Simulation summary

## bare W(110) surface, band of the symmetric C-H stretch of CH2 bonded to C and S (one mode per cell) at the reacting site after the step EtSH → SEt* + H* (EtSH dissociates at a bond to H), 1.1 nm² cell
rev-vdW-DF2 results
remark: such values missed their lab check in r2SCAN+rVV10; the product may have lower forms
vibrational frequency in the harmonic approximation: 2958 cm^-1

## α-cristobalite SiO2(101) surface with 4.9 single silanol groups per nm², band of the rock of CH3 bonded to Si (the highest in wavenumber of 3 such; 3 modes per cell) at the reacting site before the step O-SiMe3* + SiH2(NEt2)2 → O-SiH2(NEt2)* + SiMe3(NEt2) (earlier: SiMe3(NMe2) binds at O-H and loses NMe2 as HNMe2), 1.6 nm² cell
r²SCAN+rVV10 results
remark: such values missed their lab check in r2SCAN+rVV10
intensity-weighted band center in the harmonic approximation: 858 cm^-1
harmonic band position after H → D exchange: 751 cm^-1

## bare Mo(110) surface, band of the twist of CH2 bonded to C and Ru (mixed with the rock of CH2 bonded to C and Ru; the higher in wavenumber of 2 such; one mode per cell) at the reacting site after the step Ru(dmbd)(CO)3 → Ru(dmbd)(CO)2* + CO* (dmbd = 2,3-dimethylbutadiene), 1.1 nm² cell
r²SCAN+rVV10 results
remark: such values missed their lab check in r2SCAN+rVV10; the product may have lower forms
vibrational frequency in the harmonic approximation: 796 cm^-1
harmonic band position after H → D exchange: 584 cm^-1

## β-Si3N4(0001) with 6.0 NH2/nm² and 6.0 NH/nm², band of the antisymmetric N-H stretch of NH2 bonded to Si (one mode per cell) at the reacting site after the step Ru(dmbd)(CO)3 → Ru(dmbd)(CO)2* + CO (dmbd = 2,3-dimethylbutadiene), 1.5 nm² cell
PBEsol results
remark: such values missed their lab check in r2SCAN+rVV10; the product may have lower forms
vibrational frequency in the harmonic approximation: 3478 cm^-1